[AM05] W (Im-3m), Sb substituting for W, 1 in 32: density of states within about 0.4 eV of the Fermi level = 0.496 states/eV per atom
[MACE-MPA-0 (machine-learned potential)] monoclinic Y3Au4Ga2 (C2/m, monoclinic): lowest optical phonon at the zone centre (negative if imaginary) = 36.69 cm⁻¹
[optPBE-vdW] (1 0 0)-oriented tetragonal La2YSb2 surface (P4/mbm, tetragonal), 12.5 Å slab (remark: doubtful: it includes the strain energy of another functional's geometry): surface energy = 1.23 J/m²
[GGA-PBEsol] tetragonal HfSn2GeO8 (P-4m2, tetragonal), nitrogen substitutional on oxygen (N_O) (next to 1 Hf and 2 Sn), 1 out of 16: calculated gap between filled and empty levels = 0.271 eV